Simulation summary

| compound | symmetry | theory | result |
|---|---|---|---|
| NbMn₂C₂ (0001) surface | R3̄m, rhombohedral | r2SCAN meta-GGA | specific surface energy 1.5 J m-2 |
| NiFe₂Cl₆ | C2/m, monoclinic | r²SCAN+U+rVV10 | density 3.36 g/cc; E_hull (compound itself excluded from the hull) 3 meV atom⁻¹ |